Heusler Rh2MnSn (space group Fm-3m) by optB86b-vdW => spin moment per Rh atom 0.00 μ_B, spin moment per Mn atom 3.70 μ_B
CsCl-type HoRh by MS2 (remark: 4f moments left out) => spin moment per Rh atom 0.00 μ_B
B2 HfRh by r2SCANh => spin moment per Rh atom 0.31 μ_B
Rh2Si (space group Pnma) by r2SCAN+D4 => spin moment per Rh atom 0.00 μ_B